We ran BEEF-vdW on BaPdNiAl (space group R3m) and found that its calculated band gap is 0.00 eV. We ran rVV10 on CaMgZn₂Cd (space group I-4m2) and found that its calculated band gap is 0.00 eV. When InAu₂Sb (space group Pm) (uniaxial strain ε = -1.5% along [010]) is calculated with HSEsol+SOC (remark: doubtful: it relaxed to a cell whose proportions differ from the given one's by over 8%), the calculated band gap is 0.00 eV. We ran HSE06 on Mg2CoPtCu4 (space group I4/mmm) (remark: not the ground state) and found that its calculated band gap is 0.00 eV.